r2SCAN meta-GGA gives Ce2PrPm3N6 [C2/m] a total magnetic moment without the 4f contributions of Pr and Pm of 0.00 μB per formula unit.
r²SCAN+U predicts that MnSnSb2O8 [Cmmm, No. 65] has a bulk modulus of 185 GPa.